First-principles data

r2SCAN meta-GGA gives Y5Pt2Bi [Amm2, #38] a ΔEf of -0.8 eV atom⁻¹.
r2SCAN meta-GGA gives NaCa5MgNi3O12 [C2] a magnetic moment per atom of 0.0 μB/atom.
r2SCAN meta-GGA predicts that a (112) slab of trimagnesium diantimonide (Mg3Sb2) [I4_1/acd, #142] has a VBM depth below vacuum of 4.4 eV. As measured, Mg3Sb2 (P-3m1) has an ionisation energy of 3.8 eV (photoemission threshold).
r2SCAN meta-GGA gives Ti2TaC [C2/m, #12] a mean atomic volume of 14 Å3/atom.
r2SCAN meta-GGA predicts that zinc metasilicate (ZnSiO3) [C2/c, #15] has a shear modulus of 56 GPa and a tensile modulus of 147 GPa.
r2SCAN meta-GGA predicts that a (001) slab of orthorhombic yttrium monoaluminate has a γ_surf of 1.8 J/m^2.
r2SCAN meta-GGA predicts that rhodium orthovanadate (RhVO4) [P-1, #2] has a ΔEf of -1.8 eV atom⁻¹.
r2SCAN+U gives Zn7Fe22O40 [P1, #1] a tensile modulus of 189 GPa.
LAK predicts that Rb4Al4Si19 [R3c, #161] has a mean atomic volume of 22 Å3/atom.
r2SCAN meta-GGA predicts that Mn4AlSnGe [P4mm, #99] (remark: the magnetic order is undecided) has a magnetic moment per atom of 0.1 μB/atom.
r2SCAN meta-GGA gives the (110) surface of Nb3Te [Pm-3n] a γ_surf of 1.6 J/m^2.
r2SCAN meta-GGA predicts that BaIr2O5 [P-1] has a density of 8.16 g/cc, a formation energy ΔEcp relative to the most competing phases of 77 meV per atom and a cohesive energy per atom of 5.23 eV atom⁻¹.
r2SCAN meta-GGA predicts that Ta3V [Immm, #71] has a ΔEf of 0.0 eV atom⁻¹.
r2SCAN meta-GGA predicts that hexagonal WSi2 [P6222] has a bulk modulus of 238 GPa. Experimentally, WSi2 (I4/mmm) has a bulk modulus of 222 GPa.
r2SCAN+rVV10 gives BaYAuTe3 [Cmcm, #63] a mean atomic volume of 32 Å3/atom.
r2SCAN+U predicts that ZnCo3Sb4O14 [P6_3, #173] has a mean atomic volume of 13 Å3/atom.
r2SCAN meta-GGA gives Mn3Ni24AlGe4 [Pm-3m, #221] a calculated bandgap energy of 0.0 eV.
r2SCAN+U predicts that FeMoF6 [P2/m, #10] (remark: the magnetic order is undecided) has a largest site-resolved magnetic moment of 4.09 μB, a net magnetization of 0.12 T and a min(E_non-FM) − EFM of -62 meV per magnetic atom.
r2SCAN+U gives NiInAlO4 [P222_1, #17] (remark: the magnetic order is undecided) a magnetic moment per atom of 0.1 μB/atom.
r2SCAN meta-GGA predicts that ilmenite MgIrO3 has a density of 8.26 g/cc, a cohesive energy per atom of 5.09 eV atom⁻¹ and a density of states at the Fermi level of 0.226 per eV per atom.
r2SCAN+rVV10 gives K4Ag18Te11 [Fm-3m, #225] a bulk modulus of 43 GPa.
r2SCAN meta-GGA predicts that Au2IrO3 [C2/m, #12] has a ΔEf of -0.2 eV atom⁻¹.
r2SCAN+rVV10 predicts that the (10-14) surface of Ca3Pm3Tl2ON [R3m] has a γ_surf of 1.3 J/m^2.
r2SCAN+rVV10 predicts that Nb2SeS2 [C2/c, #15] has a magnetic moment per atom of 0.0 μB/atom.